Crystal; System; Functional; Remark; Trap energy E_T − E_V for the +3/+1 transition, with respect to the a-InGa₃Zn₂O₈ valence band [eV]
an O vacancy with added H near the interface of amorphous Al2O3 on amorphous InGa3Zn2O8; 5.2 Å into the amorphous Al2O3 from interface 1; TASK; "one site in one model; the passivant doesn't stay bonded at the defect; the same calculation in HSE06 missed its lab check"; 1.51